Computed values

step ZrF₄* + AlH₃* → AlH₃F* + ZrF₃* on ZrAl₃(110) (D0_23 structure, Al-terminated) by rev-vdW-DF2 => stretched Zr-F bond length in the TS geometry (bond breaking) 2.68 angstrom, F–Al distance in the transition state, forming bond 2.23 angstrom, imaginary frequency of the transition state (magnitude, rigid slab) 182 cm-1, transition-state net Bader charge of the adsorbate -2.29 e, zero-point energy contribution to the forward activation barrier -0.02 eV